Computed values

Compound & Space group & Case & Functional & Remark & Vertical emission energy if radiative (hole capture at charge -4) [eV] & Vertical photoionization energy (hole release from charge -3) [eV] \\
\hline
monoclinic HfO2 & P21/c & Re on Hf's site, net spin 0 μB at charge -3 and 1 μB at charge -4, in a metastable form at charge -3 & HSE06 & one charge is never the lowest (negative U); a lower electronic state was found; the host also self-traps holes; such energies were too low in their lab check & 3.32 & 5.33 \\